First-principles data

Task: estimate the optB88-vdW result for a sheet of CuAlTe2.
Answer: ionization energy 4.61 eV

Q: What does PBEsol give for an isolated sheet of HfZrSnSe6 (in-plane strain: +3%, biaxial)?
A: The ionization energy is 5.99 eV.

Task: estimate the PBE result for an isolated sheet of GeSe.
Answer: ionization energy 4.52 eV

Task: estimate the HSE06@PBE result for an isolated sheet of GeSSe (same cell size and shape as SnSSe) (remark: doubtful).
Answer: ionization energy 6.76 eV

Q: What does LDA give for a sheet of WMoTe4 (-0.8% biaxial strain in its plane)?
A: The ionization energy is 5.01 eV.

Task: estimate the WC result for an isolated sheet of ordered InSe0.5S0.5 (remark: doubtful).
Answer: ionization energy 6.30 eV

Q: What does PBEsol give for an isolated sheet of WMo2S6 (in-plane strain: +2.4%, biaxial)?
A: The ionization energy is 5.80 eV.

Task: estimate the HSE06 result for an isolated sheet of B2PN (uniaxially strained by -1.6% along a shortest lattice vector).
Answer: ionization energy 5.24 eV

Task: estimate the LDA result for an isolated sheet of GaSe (in-plane strain: +1%, biaxial).
Answer: ionization energy 5.99 eV

Q: What does r2SCAN+D4 give for a sheet of HAlO2 (+2.4% uniaxial strain in its plane, at right angles to a shortest lattice vector)?
A: The ionization energy is 6.13 eV.

Q: What does PBE give for an isolated sheet of GeBrI (in-plane strain: +0.5%, biaxial) (remark: doubtful)?
A: The ionization energy is 6.31 eV.

Q: What does LDA give for a sheet of SnBiSbTe4?
A: The ionization energy is 5.15 eV.

Q: What does PBEsol give for an isolated sheet of Tl2O (in-plane strain: +1.5%, biaxial)?
A: The ionization energy is 4.86 eV.

Task: estimate the r²SCAN result for an isolated sheet of MoSTe (remark: doubtful).
Answer: ionization energy 6.03 eV

Q: What does WC give for an isolated sheet of ZrSnS4 (in-plane strain: +0.5%, biaxial)?
A: The ionization energy is 6.56 eV.

Q: What does r2SCAN+rVV10 give for an isolated sheet of MoSSe (uniaxial strain ε_yy = -1.5%, y in-plane and ⊥ shortest lattice vector) (remark: doubtful)?
A: The ionization energy is 6.20 eV.